Simulation summary

According to r2SCAN, Au4Zn5 (space group I4/mmm) (on the lattice of Cu4Zn5) has a mean density of states in a window of roughly ±0.2 eV centred on EF of 0.187 states/eV per atom.
At the HSE06 level, Ni3PSr4 (space group Pmm2) shows an atomic volume of 26.2 Å³ per atom.
According to LDA, In3B3PSb5 (space group Pmm2) has a computed energy band gap of 0.00 eV.
According to r2SCAN, CuF4Na2 (space group P2_1/c) (+1.2% biaxial strain in the (010) plane) has a magnetic moment of 0.14 μB/atom.
According to LDA, Mg3Y3Au2Cu (space group P-62m) has a mean density of states in a window of roughly ±0.2 eV centred on EF of 0.801 states/eV per atom.
According to r²SCAN+D3(BJ)-ATM+SOC, Cd2La5Sn (space group I4/mcm) has a mean density of states in a window of roughly ±0.4 eV centred on EF of 1.163 states/eV per atom.
According to PET-OMat-S (machine-learned potential), InNi6 (space group R-3) has an atomic volume of 12.2 Å³ per atom.
At the r2SCAN level, Mn3Pd5 (space group P4/mmm) (spins alternating (110) planes) shows a mean density of states in a window of roughly ±0.4 eV centred on EF of 0.317 states/eV per atom, a maximum atom-resolved spin moment of 4.098 μ_B and an energy difference ΔE with respect to the ferromagnetically initialised state of -150.2 meV per Mn atom. When Mn3Pd5 (orthorhombic, Cmmm) is measured, the ordered moment is 4.2 μB (powder, for Mn, one of two inequivalent Mn sites, neutron diffraction).
At the LDA level, Ge3Ni5Pt3Si5 (space group Cm) (at 6 GPa) shows a mean density of states in a window of roughly ±0.4 eV centred on EF of 0.306 states/eV per atom.
According to r2SCAN, HfCoNiSi2 (space group Cccm) (+1.2% biaxial strain in the (001) plane) has a unit-cell parameter a of 5.272 Å, a lattice constant b of 9.761 Å, a c-axis length of 5.197 Å, a ρ_calc of 8.749 g cm⁻³, an average distance from each atom to its closest neighbor of 2.364 Å and a shortest Ni–neighbor distance in the first coordination shell of 2.261 Å.
At the PBEsol level, RuSiTi (space group Pnma) (-2% uniaxial strain along [010]) shows a computed energy band gap of 0.00 eV.
According to r²SCANh, KMgBiI6 (space group P312) (+0.5% biaxial strain in the (0001) plane) has a computed Eg^dir of 3.734 eV.